Simulation summary

Ir(hfac)(CO)2 adsorbed on Ir(100) (hfac: hexafluoroacetylacetonate) was studied in rev-vdW-DF2, where its change in zero-point energy upon adsorption equals -0.09 eV, its q_Bader(ads) equals -0.61 e, its work function shift on adsorption at 1 adsorbate per 1.86 nm² equals 0.16 eV and its largest harmonic frequency of the adsorbed species equals 3003 cm^-1.
The band of the C-C stretch of CH3 bonded to C (mixed with the symmetric N-C stretch of CH2 bonded to C and N; rock of CH3 bonded to C; the 2nd highest in wavenumber of 3 such; one mode per cell) at the reacting site after the step O-H* + SiMe3(NEt2) → O-SiMe2(NEt2)* + CH4 on α-cristobalite SiO2(101) with 4.9 single silanols per nm² (1.6 nm² cell) was studied in r²SCAN+rVV10 (remark: the product may have lower forms), where its average length of the bonds undergoing the stretching vibration equals 1.521 Å, its longitudinal interatomic force constant (Cartesian IFC) of the bond equals 18.3 eV/Å² and its participation of the named motion in the band equals 42 %.
In_Ti substitutional defect in amorphous Ti38B25N37 (sample mean, one value per site) was studied in r²SCAN (remark: a learned potential made the glass), where its Bader charge on the In atom equals 1.10 e, its atoms-in-molecules (AIM) volume of In equals 15.4 Å³, its In magnetic moment equals 0 μ_B and its separation of the indium atom from its closest neighbor equals 2.15 Å.
The complex formed by La on the Zr site and W on the Hf site in ordered Hf0.5Zr0.5O2 (Pc, no. 7) (polar orthorhombic phase, Hf and Zr in alternate (001) planes, charge 0, spin 1/2, about C1 symmetry, nucleus: La with 8 O at 2.29 to 2.89 Å, part of the defect, 3.74 Å from the atom with the most spin) was studied in PBEsol on HSE06 geometries (remark: hardly checked against measurements for such a metal; the isotropic part lacks core polarization), where its A_iso(¹³⁹La) equals -0.14 MHz and its axial component T of the ¹³⁹La A-tensor (A∥ = a_iso + 2T) equals 0.57 MHz.
Co on the Zr site in antiferroelectric ZrPbO3 was studied in r²SCAN with HSE06 band edges (remark: less sure for a partly filled d or f shell; the host's gap is unsure; this method missed its lab check), where its transition level (+1/+6) above Ev equals 0.48 eV, its transition level (+1/+6) below Ec equals 3.38 eV, its double acceptor level (-2/-1) above Ev equals 1.62 eV, its double acceptor level (-2/-1) below Ec equals 2.24 eV, its transition level (-5/-2) above Ev equals 3.55 eV and its transition level (-5/-2) below Ec equals 0.31 eV.
An O atom (bonded to 1 In and 2 Ga; 3.06 Å from the defect) at an O vacancy holding two H (charge +2; as one H on metal and a hydroxyl; the missing O was bonded to 2 Ga and 1 Zn; nearest metals Ga at 1.6 Å, Zn at 2.7 Å, Ga at 2.8 Å, Ga at 2.8 Å and Ga at 3.1 Å) in amorphous mixed oxide of indium, gallium and zinc in the atomic proportions 1:2:1 was studied in r²SCAN (remark: not checked against measurements; a learned potential made the glass; without the cell's charged background, about 0.2 eV higher per unit of positive charge; with the core hole its sign may differ), where its initial-state O 1s core-level binding energy shift relative to the O average in the defect-free film equals 0.01 eV and its initial-state chemical shift of the O 1s XPS binding energy from the same atom's defect-free value equals 0.24 eV.
Within HISS, the complex formed by B on the Si site and a N-site vacancy in β-Si3N4 (P63/m, no. 176) (N site with 3 Si ligands, mean bond length 1.73 Å, net spin moment 0 μB when the charge is 0 and 1 μB when it is -1) (remark: one charge is never the lowest (negative U); this method missed its lab check) is found to have an acceptor ionization energy (-1/0) of 5.43 eV and an acceptor level (-1/0) below Ec of 1.19 eV.
Within LDA on r²SCAN+rVV10 geometries, a free-standing (-101) film of 8 cation layers cut from monoclinic (P21/c) ZrO2 (with 3 NH3 taken up on each face per 35 Å² cell) (remark: not checked against measurements; sensitive to the arrangement of H) is found to have an absolute value of the vacuum-level discontinuity across the film of 0.01 eV.
Within LAK on r²SCAN geometries, an O atom (bonded to 2 In and 2 Ga; to 2 In and 1 Ga without the defect; 2.93 Å from the defect) at an O vacancy holding two H (charge 0; as two H on metals; the missing O was bonded to 1 In, 1 Ga and 1 Zn; nearest metals Ga at 1.7 Å, Zn at 2.0 Å, In at 2.6 Å, Zn at 3.0 Å and In at 3.6 Å) in amorphous InGaZnO4 of low density (5.24 g/cm³) (remark: such values missed their lab check; a learned potential made the glass; includes a lasting rearrangement of the glass; the sign means little, as η is near 1) is found to have an electric quadrupole coupling constant C_Q of the O-17 nucleus of 2.33 MHz.
The complex formed by Nb on the Hf site and H in an interstitial position in monoclinic HfO2 (P21/c, no. 14) (q = 0) was studied in r²SCAN (remark: such values missed their lab check), where its initial-state O 1s core-level binding-energy shift relative to the perfect crystal, averaged over 2 atoms 3.0 Å from the defect center equals -0.01 eV, its initial-state O 1s core-level binding energy shift relative to the pristine crystal for an atom 3.5 Å from the defect center equals 0.00 eV and its initial-state O 1s core-level binding energy shift relative to the pristine crystal for an atom 4.3 Å from the defect center equals 0.10 eV.
Within rev-vdW-DF2, the reaction Rh(CH2CHCH2)3* + H* → Rh(CH2CHCH2)2* + CH3CHCH2* on Rh(100) (remark: this method missed its lab check; a bond is so stretched that an adsorbate may be little more than its pieces; the saddle is only one stage's, and another may be higher; the barrier may be far too high, as the path may not begin at the reactant's lowest pose; the path may not begin at the reactant's pose; DFT didn't follow the whole path; the saddle is mainly another motion than the bond's breaking) is found to have an activation barrier with respect to the separately adsorbed reactants of 1.10 eV.
Within r²SCAN, a free-standing 0.71 nm thick (0001) film of WC (P-6m2) (5 atomic layers, both faces W-terminated, with 6.8 H atoms/nm² adsorbed in an ordered layer on the top face, 300 K, current along [1-100]) (remark: not checked against measurements) is found to have a ballistic conductance normalised to width of 5.91 G₀/nm, a ballistic conductance per unit cross-sectional area of 0.645 ×10¹⁵ S/m², a ratio of ballistic conductance per cross-sectional area to that of the bulk of 2.44, a bulk-normalized conductivity (CRTA, same τ as bulk) of 1.87 and a ballistic conductance ratio G/G_clean (same crystallographic direction) of 1.26.